Computed values

crystal & system & theory & remark & result \\
\hline
model native CuO_x surface (Cu$_{2}$O(100), 5.6 bridge-bonded OH per nm²) relative to an amorphous SiO$_{2}$ surface (4.1 OH per nm²) & initial uptake of bis(tert-butylimido)bis(dimethylamido)molybdenum with no inhibitor, precursor partial pressure 10 Pa & transition-state theory on optB88-vdW//r2SCAN+rVV10 (no better than guessing on published processes) & r2SCAN+rVV10 missed its lab check on sticking probabilities; first steps on ideal surfaces, not a film's selectivity; one patch of a glass that a learned potential made; the slab has a lower form; this approach missed its lab check on selectivity; uptake on SiO2 may be too high & log10(rate on oxidised Cu / rate on SiO$_{2}$) at 150 °C 0.0; log10(rate on oxidised Cu / rate on SiO$_{2}$) at 250 °C -0.9; log10(rate on oxidised Cu / rate on SiO$_{2}$) at 350 °C -2.3 \\
gaseous WFCl5⁺ & doublet, cation of: pentachlorofluorotungsten & ωB97X-D3(BJ) & - & zero-point energy correction 0.261 eV; lowest harmonic wavenumber ν̃_min 62 cm^-1; ω$_{max}$ (harmonic) 711 cm^-1 \\